DFT results

PBE gives triclinic Sn3SiSSe7 (P1, triclinic) an energy of mixing ΔE_mix (reference states: Sn4SSe7 and Si4SSe7, both in space group C2) of -0.368 meV atom⁻¹.